compound & case & method & remark & ΔG‡ at 25 °C (maximum rise in G from the reactants or any prior minimum) [kJ/mol] \\
\hline
the aqueous cleavage of the Ti-O bond of Ti(OH)3-OTi(OH)3 (a cluster model of TiO2) by F⁻ & 3 further explicit waters, etchant at 1 mol/L, an alternative to the lowest path found, a path on which the metal first binds the new group & ωB97M-V/SMD//B3LYP-D4 & this method missed its lab check; the metal has fewer neighbors than in many solids, so may react far more easily than its film; the metal may hold too few waters; ωB97M-V's barriers on metals are below measured ones; forms with a further bridge, which can be much lower, were left out & 46.6 \\